bixbyite indium oxide, In monovacancy, charge 0, spin 1/2, on the In site with 6 O at a mean 2.19 Å, about C2 symmetry, nucleus: O with 4 In at 2.16 to 2.23 Å, 2.78 Å from the atom with the most spin, mean of 2 alike | r²SCAN on HSE06 geometries | electric quadrupole interaction constant eQV_zz/h of O-17 -1.16 MHz | net spin within the atom's Voronoi cell 0.021 electrons